First-principles data

Formula & Symmetry & System & Functional & Surface energy σ [J/m2] \\
\hline
Ba₂BiInSe₅(100) surface & Pnma & - & r2SCAN+rVV10 & 0.40 \\
KCuHfSe3 & Cmcm & (011) surface & DFT-r2SCAN & 0.40 \\
Ga₂Y(101̄1) surface & P6/mmm & - & DFT-r2SCAN & 1.12 \\
calcite-type InBO3 & R-3c & (10-14) surface & DFT-r2SCAN & 0.92 \\